DFT results

1. SbGaSe2Te (R3m), 2D sheet, 2-layer stack: DFT-LDA (remark: doubtful: it includes the strain energy of another functional's geometry) energy of cleavage 0.33 J m⁻²
2. In4NPAs2 (P1), neutral O interstitial (O_i), supercell size: 32 atoms, reference: pure elements: PBE+D3 (remark: doubtful: it includes the strain energy of another functional's geometry) energy of formation -1.61 eV
3. (1 0 0)-oriented HfTiO4 surface (C2/m), 12.1 Å thick film: r2SCAN meta-GGA calculated smallest valence-to-conduction band gap at the same k-point 3.490 eV
4. (1 0 0)-oriented Ti2SiGe surface (Pmn21), 7.3 Å thick film: DFT (PBEsol) electron work function 3.98 eV
5. H4CdZnO4 (P2/m): MACE-MPA-0+D3(BJ) (machine-learned potential) isotropic shear modulus μ (Hill approximation) 26.58 GPa, VRH-averaged elastic modulus E 69.16 GPa, Poisson's ratio (Hill) 0.301
6. (10-10)-oriented Al2Cu surface (P-3m1), 14.7 Å thick film: PET-OMat-S (machine-learned potential) surface energy γ 1.03 J m⁻²
7. LiAg, slab model of the (110) surface, ~13 Å thick: r2SCAN meta-GGA electron work function 3.46 eV
8. ZrNbCN (R3m), (11-20) surface, 8.0 Å film: DFT (PBEsol) (remark: doubtful) average DOS within approximately ±0.2 eV of the Fermi level 0.404 states/eV per atom
9. RuIr (P-6m2), neutral Ru vacancy (V_Ru), periodic cell with 36 atoms: DFT (PBE) average DOS within approximately ±0.4 eV of the Fermi level 0.914 states/eV per atom
10. ScIn2Al3N6 (P31m): DFT (PBEsol) volume 12.7 Å³/atom
11. MgTe (P63mc), (10-10) surface, 4.0 Å film: vdW-DF-cx calculated band-gap energy 2.92 eV; vs experiment: bulk MgTe (phase not stated): band gap = 3.49 eV
12. (1 1 1)-oriented LiGa3 surface (Pm-3m), 4.6 Å thick film: SCAN electron work function 4.13 eV
13. TaNb2CN2 (Pm): PET-OMAD-S (machine-learned potential) E_f -0.96 eV atom⁻¹
14. MgZnSn2O6 (R3): MACE-MPA-0 (machine-learned potential) E_f -1.95 eV atom⁻¹
15. (1 1 1)-oriented L12 Fe3Pd surface, 8.6 Å thick film: DFT (PBE) surface energy γ 1.83 J m⁻²
16. (1 0 0)-oriented ZrTiO4 surface (C2/m), 15.6 Å thick film: rigid-ion Morse (force field) surface energy γ 1.28 J m⁻²
17. NbMoS2Se2 (P-6m2), P substituting for S, 1 in 8: PBE+D3(BJ) substitutional energy 2.07 eV
18. K2RbAu3Sb2 (R3m): DFT (PBEsol) compression modulus 21 GPa
19. (1 1 0)-oriented CoRh surface (P4/mmm), 5.6 Å thick film: DFT (PBE) nearest-neighbor distance averaged over all atoms 2.473 Å, separation of the film's two opposite outermost atomic planes 3.728 Å, shortest interatomic distance 2.353 Å
20. Al8Te4SeS3, neutral Se antisite on the Te site (Se_Te) (site 1 of 2) in a sheet, periodic cell with 32 atoms: r2SCAN meta-GGA (remark: doubtful) VBM depth below vacuum 5.48 eV
21. W3MoO12 (P4mm), neutral W vacancy (V_W) (site 2 of 3), periodic cell with 32 atoms: DFT (PBEsol) (remark: doubtful: the moment doesn't fit the electron count, so bands are partly filled on this k-mesh) net spin magnetization integrated over the cell 1.775 μ_B, largest local spin magnetic moment μ_spin 0.266 μ_B
22. (0 0 1)-oriented fcc Ni surface, 5.2 Å thick film: DFT (PBE) average DOS within approximately ±0.2 eV of the Fermi level 1.585 states/eV per atom, spin polarization ratio near the Fermi energy -78.02 %, largest local spin magnetic moment μ_spin 0.782 μ_B
23. (1 0 1)-oriented CuO surface (P42/mmc), 7.7 Å thick film: DFT (PBE) nearest-neighbor distance averaged over all atoms 1.882 Å, separation of the film's two opposite outermost atomic planes 6.186 Å, shortest interatomic distance 1.843 Å
24. (1 0 1)-oriented Bi2O2Se surface (I4/mmm), 11.0 Å thick film: DFT-LDA surface energy γ 0.63 J m⁻²
25. Ge3Si3N8 (Pm), neutral Si vacancy (site 2 of 3), 28-atom cell, from the pure elements: PET-OMat-S (machine-learned potential) energy of formation 11.10 eV
26. (11-20)-oriented FeMo2 surface (P-3m1), 6.5 Å thick film: PW91 (remark: doubtful: it includes the strain energy of another functional's geometry) surface energy γ 2.67 J m⁻²
27. BiSbTe3, neutral Bi antisite on the Te site (Bi_Te) (next to 1 Bi and 2 Sb) in a sheet, supercell size: 20 atoms, reference: pure elements: DFT (PBE) energy of formation 0.97 eV
28. (1 0 0)-oriented epsilon-Cu3Sb surface, 8.6 Å thick film: PW91 electron work function 4.18 eV
29. Zr2Ag (I4/mmm): PW91 (remark: doubtful: it includes the strain energy of another functional's geometry) E_f -0.11 eV atom⁻¹
30. In4P3As (P1), Pb-for-In substitution (Pb_In) (site 1 of 4), 1-in-16 replacement: DFT-LDA (remark: doubtful) net spin magnetization integrated over the cell 0.000 μ_B, largest local spin magnetic moment μ_spin 0.000 μ_B
31. (11-20)-oriented Na3Cl2Br surface (P-6m2), 4.0 Å thick film: PBEsol+D3 surface energy γ 0.40 J m⁻²
32. MgHgZnTe3 (P3m1): r2SCAN meta-GGA lowest Γ-point phonon frequency excluding acoustic modes (imaginary reported as negative) 25.25 cm^-1